DFT results

With r²SCAN+rVV10, we obtain for Nd-doped m-Hf0.5Zr0.5O2 (P21/c), 12.5 cat% Nd, with 3.12% compensating O vacancies (zero pressure, one Hf14Zr14Nd4O62 SQS) an average effective coordination number of Nd of 6.7, a mean bond length at Nd sites of 2.356 Å, an average effective coordination number of Hf of 6.5, a mean bond length at Hf sites of 2.122 Å, an average effective coordination number of Zr of 6.5 and a mean bond length at Zr sites of 2.139 Å.